Cd2In6Sn2AsP9 (P1) by r2SCAN+rVV10 => magnetic moment per atom 0.00 Bohr magnetons per atom
NiLaSb₂ (P4/nmm, No. 129) by r²SCAN => magnetic moment per atom 0.00 Bohr magnetons per atom
GaFe₂ (P6₂22, No. 180) by r²SCAN => magnetic moment per atom 1.67 Bohr magnetons per atom
Pt₃S₄ (Fmmm, No. 69) by r2SCAN+rVV10 => magnetic moment per atom 0.00 Bohr magnetons per atom
BeCu₂GeS₄ (I4̄2m, No. 121) by HSE => magnetic moment per atom 0.00 Bohr magnetons per atom
K2SrMo2O8 (R-3m) by r2SCAN+rVV10 => magnetic moment per atom 0.00 Bohr magnetons per atom
MoLiOBr₂F₃ (P1̄, No. 2) by rev-vdW-DF2 => magnetic moment per atom 0.00 Bohr magnetons per atom
Hf4Ta8BiSb2As (Pmm2) by r²SCAN => magnetic moment per atom 0.00 Bohr magnetons per atom
Zr₃Sc₂Mg₄N₉ (Immm, No. 71) by r²SCAN (remark: the magnetic order is undecided) => magnetic moment per atom 0.00 Bohr magnetons per atom
cubic Laves phase Os₂Th by r²SCAN => magnetic moment per atom 0.00 Bohr magnetons per atom
Sn₂HfO₄ (P4₂/mbc, No. 135) by r²SCAN => magnetic moment per atom 0.00 Bohr magnetons per atom
Tl₂ZnIr (P4₂/mnm, No. 136) by r²SCAN => magnetic moment per atom 0.00 Bohr magnetons per atom
Ra₃SiO (Pnma, No. 62) by r²SCAN => magnetic moment per atom 0.00 Bohr magnetons per atom
Ni₃Sb (I4/mmm, No. 139) by r²SCAN => magnetic moment per atom 0.00 Bohr magnetons per atom
ordered Zr₀.₂₅Ti₀.₇₅ (Pmmn, No. 59) by r²SCAN => magnetic moment per atom 0.00 Bohr magnetons per atom
GeP₂ (germanium diphosphide) (Pa3̄, No. 205) by r²SCAN => magnetic moment per atom 0.00 Bohr magnetons per atom
Co₅FeW₃Ti₃CaNa₂As₉ (Cm, No. 8) by r²SCAN => magnetic moment per atom 0.00 Bohr magnetons per atom
Nd₂CaB₁₅H₂ (I4/mmm, No. 139) by r²SCAN (remark: 4f moments left out) => magnetic moment per atom 0.00 Bohr magnetons per atom
Sc₂S₃ (scandium(III) sulfide) (Fddd, No. 70) by r2SCAN+rVV10 => magnetic moment per atom 0.00 Bohr magnetons per atom
Mn3Al6C2 (I4/mmm) by r²SCAN (remark: the magnetic order is undecided) => magnetic moment per atom 0.00 Bohr magnetons per atom
TiSc₂N₃ (Immm, No. 71) by GGA-PBEsol => magnetic moment per atom 0.00 Bohr magnetons per atom
V₈Pt₁₃O₄₂ (C2/m, No. 12) by r2SCAN+U (remark: the magnetic order is undecided) => magnetic moment per atom 0.06 Bohr magnetons per atom
Gd2CuTiO6 (P21/m) by r²SCAN => magnetic moment per atom 0.00 Bohr magnetons per atom
Sn₄Zn₄Ba₃KCs₃Te₁₇ (R3m, No. 160) by r2SCAN+rVV10 => magnetic moment per atom 0.00 Bohr magnetons per atom